With r2SCAN, we obtain for Au$_{4}$CaZn in Cmcm, orthorhombic a ρλ along the worst axis of 15.0 ×10⁻¹⁶ Ω m².
Calculations on LaNiPdAs2 in P4/nmm with r2SCAN yield a ρλ along the worst axis of 40.4 ×10⁻¹⁶ Ω m².
Calculations on Y3MgAl2 in P4/mmm with r2SCAN yield a ρλ along the worst axis of 37.2 ×10⁻¹⁶ Ω m².
With r2SCAN, we obtain for Ti5MnCo4 in P4/mmm a ρλ along the worst axis of 21.9 ×10⁻¹⁶ Ω m² and a transport spin polarization P$_{t}$ of 47 %.
With r2SCAN, we obtain for Hf2Fe12P7 in P-6 a ρλ along the worst axis of 218 ×10⁻¹⁶ Ω m² and a transport spin polarization P$_{t}$ of 7 %.
Calculations on AgRh$_{2}$Zr$_{3}$ in P4/mmm, tetragonal with r2SCAN yield a ρλ along the worst axis of 25.2 ×10⁻¹⁶ Ω m².
With r2SCAN, we obtain for InSc$_{2}$Zn$_{2}$ in Cmmm, orthorhombic a ρλ along the worst axis of 14.1 ×10⁻¹⁶ Ω m².
Calculations on Nb$_{2}$Ti$_{2}$Zr in P2/c, monoclinic with r2SCAN yield a ρλ along the worst axis of 21.0 ×10⁻¹⁶ Ω m².